DFT results

Crystal & Space group & System & Theory & Theoretical smallest direct gap [eV] & expt. \\
\hline
Mg₂ZnO₃ & I4/mmm, no. 139 & +1.5% biaxial strain in the (001) plane, other dimensions held & PBEsol & 3.094 & - \\
zinc-blende BeSe & - & -3.6% uniaxial strain along [111] & HSE06 & 5.267 & unstrained BeSe (zincblende, F-43m): smallest direct gap = 5.5 eV (direct gap at zone centre) \\
Hf₃ZrO₈ & P4̄2m, no. 111 & +2% biaxial strain in the (001) plane & HSE06@PBE & 6.070 & - \\
TlNaCl₂ & R3̄m, no. 166 & - & HSE06@PBE & 4.396 & - \\